Crystal & Space group & Method & Result \\
\hline
CsSrVS4 & P21/m & r²SCAN+rVV10 & m*_DOS (electrons) 2.8 m_e; conduction band effective density of states Nc at 300 K 1.2e+20 per cm³; energy difference between the first and second conduction bands 0.14 eV; effective hole mass 1.4 m_e; DOS effective mass m*_DOS (holes) 3.3 m_e; effective valence band density of states (300 K) 1.5e+20 per cm³ \\
Na3LaEr2S6 & C2/m & DFT-r2SCAN & m*_DOS (electrons) 1.4 m_e; conduction band effective density of states Nc at 300 K 4.2e+19 per cm³; energy difference between the first and second conduction bands 0.34 eV; effective hole mass 1.5 m_e; DOS effective mass m*_DOS (holes) 3.9 m_e; effective valence band density of states (300 K) 1.9e+20 per cm³ \\
Ti3TeO8 & P1 & DFT-r2SCAN & m*_DOS (electrons) 6.7 m_e; conduction band effective density of states Nc at 300 K 4.3e+20 per cm³; energy difference between the first and second conduction bands 0.07 eV; effective hole mass 5.7 m_e; DOS effective mass m*_DOS (holes) 7.5 m_e; effective valence band density of states (300 K) 5.2e+20 per cm³ \\
LaPrO2Br2 & P4mm & r²SCAN+rVV10 & m*_DOS (electrons) 0.75 m_e; conduction band effective density of states Nc at 300 K 1.6e+19 per cm³; energy difference between the first and second conduction bands 0.62 eV; effective hole mass 1.4 m_e; DOS effective mass m*_DOS (holes) 2.5 m_e; effective valence band density of states (300 K) 9.8e+19 per cm³ \\
Fe2ScCl8 & Cm & r²SCAN+U+rVV10 & m*_DOS (electrons) 11 m_e; conduction band effective density of states Nc at 300 K 9.6e+20 per cm³; E(next same-spin CB) − E(lowest CB) 0.00 eV; energy distance to the bottom of the conduction band of opposite spin 1.74 eV; effective hole mass 19 m_e; DOS effective mass m*_DOS (holes) 9.8 m_e \\
C16H24N6O8 & P-1 & r²SCAN+rVV10 & m*_DOS (electrons) 8.0 m_e; conduction band effective density of states Nc at 300 K 5.7e+20 per cm³; energy difference between the first and second conduction bands 0.22 eV; effective hole mass 20 m_e; DOS effective mass m*_DOS (holes) 12 m_e; effective valence band density of states (300 K) 1e+21 per cm³ \\
Pr5O4(TeO3)2Br3 & C2/m & DFT-r2SCAN & m*_DOS (electrons) 2.4 m_e; conduction band effective density of states Nc at 300 K 9.6e+19 per cm³; energy difference between the first and second conduction bands 0.55 eV; effective hole mass 2.7 m_e; DOS effective mass m*_DOS (holes) 7.3 m_e; effective valence band density of states (300 K) 5e+20 per cm³ \\
K2UO2S2 & C2/m & DFT-r2SCAN & m*_DOS (electrons) 27 m_e; conduction band effective density of states Nc at 300 K 3.5e+21 per cm³; energy difference between the first and second conduction bands 0.00 eV; effective hole mass 5.2 m_e; DOS effective mass m*_DOS (holes) 12 m_e; effective valence band density of states (300 K) 9.9e+20 per cm³ \\
InAlIrO6 & P-31c & DFT-r2SCAN & m*_DOS (electrons) 5.5 m_e; conduction band effective density of states Nc at 300 K 3.2e+20 per cm³; E(next same-spin CB) − E(lowest CB) 0.00 eV; effective hole mass 3.5 m_e; DOS effective mass m*_DOS (holes) 4.9 m_e; effective valence band density of states (300 K) 2.7e+20 per cm³ \\
CsVO2(SO4) & Pbcm & DFT-r2SCAN & m*_DOS (electrons) 13 m_e; conduction band effective density of states Nc at 300 K 1.2e+21 per cm³; energy difference between the first and second conduction bands 0.00 eV; effective hole mass 12 m_e; DOS effective mass m*_DOS (holes) 9.6 m_e; effective valence band density of states (300 K) 7.4e+20 per cm³ \\
SrSnTe2 & R-3m & r²SCAN+rVV10 & m*_DOS (electrons) 0.35 m_e; conduction band effective density of states Nc at 300 K 5.2e+18 per cm³; energy difference between the first and second conduction bands 0.34 eV; effective hole mass 0.42 m_e; DOS effective mass m*_DOS (holes) 0.37 m_e; effective valence band density of states (300 K) 5.7e+18 per cm³ \\
RbLiThCl6 & P-31c & r²SCAN+rVV10 & m*_DOS (electrons) 39 m_e; conduction band effective density of states Nc at 300 K 6.1e+21 per cm³; energy difference between the first and second conduction bands 0.00 eV; effective hole mass 25 m_e; DOS effective mass m*_DOS (holes) 21 m_e; effective valence band density of states (300 K) 2.4e+21 per cm³ \\
C16H10F10KNO & P-1 & r²SCAN+rVV10 & m*_DOS (electrons) 0.91 m_e; conduction band effective density of states Nc at 300 K 2.2e+19 per cm³; energy difference between the first and second conduction bands 0.55 eV; DOS effective mass m*_DOS (holes) 17 m_e; effective valence band density of states (300 K) 1.7e+21 per cm³; energy separation ΔE to the next valence band 0.02 eV \\
C8H11Cl2N3O4 & P-1 & r²SCAN+rVV10 & m*_DOS (electrons) 3.7 m_e; conduction band effective density of states Nc at 300 K 1.8e+20 per cm³; energy difference between the first and second conduction bands 0.16 eV; effective hole mass 10 m_e; DOS effective mass m*_DOS (holes) 9.9 m_e; effective valence band density of states (300 K) 7.8e+20 per cm³ \\
Ba2RhNbO6 & Fm-3m & DFT-r2SCAN & m*_DOS (electrons) 3.9 m_e; conduction band effective density of states Nc at 300 K 1.9e+20 per cm³; energy difference between the first and second conduction bands 0.00 eV; effective hole mass 2.4 m_e; DOS effective mass m*_DOS (holes) 12 m_e; effective valence band density of states (300 K) 1e+21 per cm³ \\
NaUS3 & P21/m & r²SCAN+rVV10 & m*_DOS (electrons) 17 m_e; conduction band effective density of states Nc at 300 K 1.8e+21 per cm³; E(next same-spin CB) − E(lowest CB) 0.02 eV; DOS effective mass m*_DOS (holes) 28 m_e; effective valence band density of states (300 K) 3.8e+21 per cm³; valence-band separation Ev1 − Ev2 within the VBM spin channel 0.04 eV \\